With DFT-r2SCAN, we obtain for trigonal KMoOsO6 [P-31m, No. 162] (remark: doubtful) a ΔE relative to the P312 configuration of 13.96 meV atom⁻¹. With r²SCAN-L, we obtain for trigonal MgTlO6Br [P-31m, No. 162] a ΔE relative to the P312 configuration of 286.0 meV atom⁻¹. With vdW-DF2, we obtain for trigonal LiMnIrO6 [P-31m, No. 162] (remark: doubtful: it includes the strain energy of another functional's geometry) a ΔE relative to the P312 configuration of 50.64 meV atom⁻¹. Calculations on trigonal SrSbAsO6 [P-31c, No. 163] with DFT (LDA) (remark: doubtful: it includes the strain energy of another functional's geometry) yield a ΔE relative to the P312 configuration of -1.763 meV atom⁻¹.